First-principles data

w-Zn₀.₆₇Mg₀.₃₃O with 8.33% Ga and 4.17% compensating vacancies on the cation sublattice, cell and ions relaxed to zero stress, one Zn₂₆Mg₁₆Ga₄O₄₈ SQS cell, single ferroelectric domain
functional: r²SCAN+rVV10
remark: not checked against measurements
elastic tensor component C11: 196 GPa
elastic tensor component C12: 115 GPa
elastic tensor component C13: 101 GPa
elastic tensor component C33: 144 GPa
elastic tensor component C44: 41 GPa

wurtzite ZnO with Li on 4.17% of the cation sites and compensating vacancies on 2.08% of the O sites, stress-free, one quasi-random Zn46Li2O47 cell, single domain
functional: LDA
remark: not checked against measurements
elastic tensor component C11: 203 GPa
elastic tensor component C12: 127 GPa
elastic tensor component C13: 112 GPa
elastic tensor component C33: 215 GPa
elastic tensor component C44: 35 GPa

polar orthorhombic (Pca21) Hf0.5Zr0.5O2 with Y on 9.38% of the cation sites and V on 9.38% of the cation sites, stress-free, one quasi-random Hf13Zr13Y3V3O64 cell, single domain, axis 1 the long one and 3 along the polarization as counted from fluorite
functional: LDA
remark: not checked against measurements
elastic tensor component C11: 318 GPa
elastic tensor component C22: 360 GPa
elastic tensor component C33: 364 GPa
elastic tensor component C23: 134 GPa
elastic tensor component C13: 110 GPa
elastic tensor component C12: 126 GPa

HfO₂:(Ca,W) in the polar Pca2₁ phase, on 6.25% and 6.25% of cation sites respectively, unstressed, one Hf₂₈Ca₂W₂O₆₄ special quasi-random structure, single-domain, long axis labelled 1, positive 3 along the polarization relative to the fluorite parent phase
functional: PBEsol
remark: not checked against measurements
elastic tensor component C11: 350 GPa
elastic tensor component C22: 372 GPa
elastic tensor component C33: 364 GPa
elastic tensor component C23: 124 GPa
elastic tensor component C13: 108 GPa
elastic tensor component C12: 136 GPa